DFT results

We ran TASK on H interstitial near the nitrided SiO2/4H-SiC interface on the polar faces (1.2 Å into the amorphous SiO2 from interface 2, the C face, (000-1), of 4H-SiC against nitrided SiO2, bonded to 1 N at charge +1, bonded to 1 O at charge -1) (remark: one site in one model; the H stays a proton, with its electrons on the stack's own atoms; its depth differs with its charge; the same calculation in HSE06 missed its lab check) and found that its transition level above valence band of 4H-SiC (+1/-1) is 1.55 eV.
We ran HISS on an interface-adjacent O vacancy in the Al2O3/4H-SiC(0001) heterostructure (0.5 Å into the amorphous Al2O3 from interface 2, the C face, (000-1), of 4H-SiC against Al2O3, at a site bonded to 1 Al + 1 C) (remark: one site in one model; not converged with the cell's size; the same calculation in HSE06 missed its lab check) and found that its transition level above valence band of 4H-SiC (0/-2) is 1.98 eV.